Calculated properties

crystal; space group; functional; product of the electron mobility and the 3/2 power of the relative DOS effective mass [cm²/(V s)]; mobility of electrons along the unique axis c of a uniaxial crystal [cm²/(V s)]
MgGa2SnN4; I-42m; PBEsol, with HSE06's band energies; 140; 1700